Calculated properties

[r2SCAN ΔSCF on r2SCAN+rVV10 geometries] bare NiSi (010) substrate (Pnma axes, b < a, c), surface Ni atom (bonded to 4 Si, and to N of the adsorbate; 0.1 Å above the adsorbate-free surface's top heavy atom) beside intact adsorbed benzotriazole, coverage = 0.89/nm2 (remark: its lab check passed, but had no case like this; the thin slab distorts; the surface is metastable, as it has a lower form): binding energy offset of the nickel 2p3/2 photoemission peak from the substrate's own peak = -0.83 eV, Ni 2p3/2 CLS in the initial-state approximation, relative to the substrate peak = -0.78 eV, final-state (screening) contribution to the Ni 2p3/2 binding energy shift from the substrate line = -0.05 eV